Computed values

Q: What does HSE06@PBE give for Ge1 O4 Si1 in P321?
A: The calculated energy gap is 5.86 eV.

Task: estimate the PBE+U result for Ag1 As1 Mn1 O4 in P-1.
Answer: ΔEf -1.58 eV/atom

Q: What does DFT-LDA give for Br1 F1 Na1 in I4/mmm (remark: doubtful: the cell is unstable against strain in DFT)?
A: The elastic tensor component C11 is 77.89 GPa, the elastic tensor component C12 is 4.92 GPa, the elastic tensor component C13 is 15.95 GPa, the elastic tensor component C33 is 107.3 GPa and the elastic tensor component C44 is -13.81 GPa.

Task: estimate the DFT (PBEsol) result for O6 Pb1 Sr1 Ti2 in I4mm.
Answer: average volume per atom 12.1 Å³ per atom

Q: What does PET-OMat-S (machine-learned potential) give for Hg1 Mn2 Pb1 in P4/mmm (remark: not the ground state)?
A: The lowest zone-center optical phonon frequency (negative if imaginary) is 46.24 cm^-1.

Task: estimate the r2SCAN+rVV10 result for S1 Se1 W1 in P-3m1 (remark: doubtful: it includes the strain energy of another functional's geometry).
Answer: ΔEf -0.78 eV/atom

Task: estimate the SCAN result for Cd1 Hf1 Rb2 Se4 in P-6m2 (remark: doubtful: it includes the strain energy of another functional's geometry).
Answer: ΔEf -0.90 eV/atom

Q: What does GFN1-xTB (tight binding) give for Hf1 N4 Si2 in Pm?
A: The calculated energy gap is 1.64 eV.

Q: What does HSE06@PBE give for HfGe2SiO8 in P3 (+2.4% biaxial strain in the (0001) plane)?
A: The calculated smallest direct gap is 5.220 eV.

Task: estimate the WC result for Y3TiO6 in P-62m.
Answer: N(E) within ~0.2 eV of EF 0.454 states/eV per atom, near-EF spin polarization 72.43 % and largest on-site spin moment 0.488 Bohr magnetons

Task: estimate the DFT-LDA result for C2 Mo1 Zr1 in P4/mmm (+1.5% biaxial strain in the (001) plane, other dimensions held).
Answer: calculated energy gap 0.00 eV

Q: What does DFT (r2SCAN) give for Ge1 Sb2 Se1 Te3 in Imm2 (at 2 GPa)?
A: The largest Se–ligand distance in the first coordination shell is 2.435 Å and the relative volume change is -5.816 %.